Calculated properties

HSE06 hybrid DFT gives orthorhombic Pd<sub>2</sub>Al(001) [Pnma, no. 62] (15.6 Å thick layer) (remark: doubtful: it includes the strain energy of another functional's geometry) a surface energy per unit area of 1.7 J m-2. PET-OMat-S (machine-learned potential) predicts that tetragonal YCu<sub>4</sub>P<sub>2</sub>(001) [P4<sub>2</sub>/mnm, no. 136] (7.5 Å thick layer) has a surface energy per unit area of 1.2 J m-2. r2SCAN meta-GGA gives tetragonal CaSc<sub>2</sub>Pd<sub>2</sub>(100) [P4/mbm, no. 127] (7.8 Å thick layer) a surface energy per unit area of 1.1 J m-2. DFT (PBEsol) predicts that monoclinic TiTaO<sub>4</sub>(010) [P2/c, no. 13] (11.3 Å thick layer) has a surface energy per unit area of 1.4 J m-2. WC gives the (11-20) surface of Ba2PtPdGa6 [R-3m] (9.8 Å film) (remark: doubtful: it includes the strain energy of another functional's geometry) a surface energy per unit area of 0.9 J m-2. r2SCAN meta-GGA predicts that tetragonal Ti<sub>3</sub>FeRh<sub>2</sub>(101) [P4/mmm, no. 123] (11.2 Å thick layer) has a surface energy per unit area of 2.5 J m-2. r²SCAN+D3(BJ) gives trigonal CdZn<sub>2</sub>S<sub>2</sub>Te(11-20) [P3m1, no. 156] (8.1 Å thick layer) a surface energy per unit area of 0.5 J m-2. HSE06 hybrid DFT predicts that tetragonal BaAl<sub>2</sub>Te<sub>4</sub>(100) [P4/nbm, no. 125] (16.9 Å thick layer) has a surface energy per unit area of 0.2 J m-2. DFT-LDA gives the (100) surface of TiGeO4 [I-4m2] (3.7 Å film) (remark: doubtful: it includes the strain energy of another functional's geometry) a surface energy per unit area of 0.9 J m-2. r²SCAN+rVV10 predicts that tetragonal Sc<sub>3</sub>BC<sub>3</sub>(110) [P4/mmm, no. 123] (9.3 Å thick layer) has a surface energy per unit area of 1.5 J m-2. DFT (PBEsol) predicts that trigonal Li<sub>3</sub>CeSb<sub>2</sub>(10-10) [P-3m1, no. 164] (11.8 Å thick layer) has a surface energy per unit area of 1.0 J m-2. r²SCAN+D3(BJ) predicts that orthorhombic YB(100) [Cmcm, no. 63] (3.5 Å thick layer) has a surface energy per unit area of 1.8 J m-2. HSE06 hybrid DFT predicts that the (10-10) surface of Sc6PtTe2 [P-62m] (6.7 Å film) (remark: doubtful: it includes the strain energy of another functional's geometry) has a surface energy per unit area of 0.8 J m-2. HSE06 hybrid DFT predicts that the (110) surface of Ba5Ga [P4/mmm] (8.8 Å film) (remark: doubtful: it includes the strain energy of another functional's geometry) has a surface energy per unit area of 0.3 J m-2. PET-OMAD-S (machine-learned potential) gives the (100) surface of ScRhSi3 [Cmmm] (3.9 Å film) a surface energy per unit area of 1.5 J m-2. r2SCAN meta-GGA gives tetragonal Zr<sub>2</sub>N<sub>2</sub>O(100) [I4/mmm, no. 139] (6.0 Å thick layer) a surface energy per unit area of 1.2 J m-2.